Calculated properties

Task: estimate the HSE06-D3(BJ)//r2SCAN+rVV10 result for the reaction O-H* + AlH3(NMe3) → O-AlH2(NMe3)* + H2 (AlH3(NMe3) = trihydrido(trimethylamine)aluminium) on amorphous SiO2 with 4.1 OH per nm² (1.45 nm² cell) (remark: r2SCAN+rVV10 missed its lab check on barriers; one patch of a glass that a learned potential made; the slab has a lower form).
Answer: activation barrier from the adsorbed state 0.52 eV and transition-state energy referenced to the reactants at infinite separation -0.76 eV

Task: estimate the RPBE//r2SCAN+rVV10 result for the reaction C3H4F3S* → C3H4F3* + S* at a full inhibitor layer of CF3C2H4SH (bound by CF3C2H4SH → C3H4SF3* + ½ H2; 5.7 per nm²) on Ru(0001) (clean surface) (1.57 nm² supercell) (remark: r2SCAN+rVV10 missed its lab check on layers' densities and losses).
Answer: Ea 1.03 eV

Q: What does HSE06-D3(BJ)//r2SCAN+rVV10 give for the reaction C4H11O3Si* + H* → Si(nBu)(OH)3 at a full inhibitor layer of butyltrihydroxysilane (bound by Si(nBu)(OH)3 + OH* → SiC4H11O3* + H2O; 4.2 per nm²) on non-crystalline HfO₂ with 6.7 surface OH groups per square nanometer (1.19 nm² supercell) (remark: r2SCAN+rVV10 missed its lab check on layers' densities and losses; one patch of a glass that a learned potential made; the reference surface relaxed to a lower form)?
A: The Ea is 0.87 eV, the E_rxn, adsorbed final state is 0.31 eV, the E_rxn, separated final state is 2.44 eV and the ΔE_des (gaseous product) is 2.14 eV.

Task: estimate the rev-vdW-DF2//r2SCAN+rVV10 result for the reaction N-H* + Ru(EtCp)2 → N-Ru(EtCp)* + EtCpH (Ru(EtCp)2 = bis(ethylcyclopentadienyl)ruthenium) on a-Si₃N₄ with 4.3 F/nm² and 4.3 NH/nm² (1.16 nm² supercell) (remark: r2SCAN+rVV10 missed its lab check on barriers; crowded by its periodic images; its edge-sharing tetrahedra may be unusually reactive; one patch of a glass that a learned potential made; the slab has a lower form).
Answer: activation barrier from the adsorbed state 2.46 eV

Q: What does rev-vdW-DF2//r2SCAN+rVV10 give for the reaction O-H* + Mo(C6H6)2 → O-Mo(C6H6)(C6H6·H)* on TiN(111), with a full layer of O in the places of the next N, and H on one O in three (0.93 nm² cell) (remark: r2SCAN+rVV10 missed its lab check on barriers; a lower path may exist; the path was followed in a higher electronic state)?
A: The activation barrier from the adsorbed state is 1.91 eV.

Task: estimate the rev-vdW-DF2//r2SCAN+rVV10 result for the reaction Hf(NMe2)4 → C8H23HfN4* + H* (by C-H scission; Hf(NMe2)4 = tetrakis(dimethylamido)hafnium) at a full inhibitor layer of pentanenitrile (bound by BuCN → C5H8N* + ½ H2; 2.7 per nm²), less one molecule per cell, on bare W(110) (1.48 nm² cell) (remark: not checked against measurements; an unconfirmed saddle; its electronic state is in doubt).
Answer: activation barrier from the adsorbed state 0.55 eV

Task: estimate the optB88-vdW//r2SCAN+rVV10 result for the reaction O-H* + Hf(MeCp)2Me(OMe) → O-Hf(MeCp)2Me* + MeOH (Hf(MeCp)2Me(OMe) = methoxo(methyl)bis(methylcyclopentadienyl)hafnium) on OH/H-terminated Si(100)-(2×1) (one of each per dimer, all OH on the same side of the dimer row) (1.18 nm² supercell) (remark: r2SCAN+rVV10 missed its lab check on barriers).
Answer: activation barrier from the adsorbed state 0.48 eV and transition-state energy referenced to the reactants at infinite separation -0.74 eV

Q: What does RPBE//r2SCAN+rVV10 give for the reaction HfCp(NMe2)3 → Hf(C5H5)(NMe2)2* + NMe2* (HfCp(NMe2)3 = (cyclopentadienyl)tris(dimethylamido)hafnium) on bare Cu(100) (1.01 nm² cell) (remark: r2SCAN+rVV10 missed its lab check on barriers; crowded by its periodic images; the adsorbed molecule has a nearly broken bond)?
A: The activation barrier from the adsorbed state is 0.82 eV.